{"formula": "beta-Si3N4", "sg": "P63/m", "case": "Hf on Si's site, net spin 1 μB at charge -1 and 0 μB at charge -2", "xc": "r2SCAN + one-dimensional multiphonon theory with HSE06 coupling", "remark": "such values missed their lab check badly, and real capture can be far faster", "electron capture cross section by direct multiphonon emission at 300 K for the defect in charge state -1 [cm²]": 2.9e-18}
{"formula": "InGaZnO4", "sg": "P2/m", "case": "gallium-site osmium, with its cations ordered, net spin 2 μB at charge +1 and 3 μB at charge 0", "xc": "DD-r2SCAN + one-dimensional multiphonon theory with HSE06 coupling", "remark": "a lower electronic state was found; other routes probably dominate; near or past the s-wave limit, so it only shows fast capture; such values missed their lab check badly, and real capture can be far faster", "electron capture cross section by direct multiphonon emission at 300 K for the defect in charge state +1 [cm²]": 2.3e-13}
{"formula": "m-HfO2", "case": "hafnium-site iridium, net spin 1 μB at charge -2 and 0 μB at charge -3", "xc": "DD-r2SCAN + one-dimensional multiphonon theory with HSE06 coupling", "remark": "one charge is never the lowest (negative U); such values missed their lab check badly, and real capture can be far faster", "electron capture cross section by direct multiphonon emission at 300 K for the defect in charge state -2 [cm²]": 2.5e-20}
{"formula": "Si", "case": "defect pair of nickel in an interstitial position and sulfur on a lattice site, net spin 0 μB at charge +2 and 1 μB at charge +1", "xc": "DD-r2SCAN + one-dimensional multiphonon theory with HSE06 coupling", "remark": "other routes probably dominate; such values missed their lab check badly, and real capture can be far faster", "direct NMP hole capture cross section, 300 K, charge state +1 [cm²]": 1.9e-19}
{"formula": "GaN", "case": "gallium-site lead, net spin 1 μB at charge 0 and 0 μB at charge -1", "xc": "DD-r2SCAN + one-dimensional multiphonon theory with HSE06 coupling", "remark": "such values missed their lab check badly, and real capture can be far faster", "electron capture cross section by direct multiphonon emission at 300 K for the defect in charge state 0 [cm²]": 7e-14}
{"formula": "4H-SiC", "case": "carbon-site fluorine, on the hexagonal site of C, net spin 1 μB at charge 0 and 0 μB at charge -1, in a metastable form at charge 0", "xc": "DD-r2SCAN + one-dimensional multiphonon theory with HSE06 coupling", "remark": "such values missed their lab check badly, and real capture can be far faster", "electron capture cross section by direct multiphonon emission at 300 K for the defect in charge state 0 [cm²]": 4e-14}